Computed values

1. HZO in P-1, No. 2, point defect Zn_i, ordered alloy: DD-RSH-CAM distance from the Zn atom to its nearest neighbour, O (charge +2) 1.90 Å, distance from the Zn atom to its nearest neighbour, O (charge 0) 1.90 Å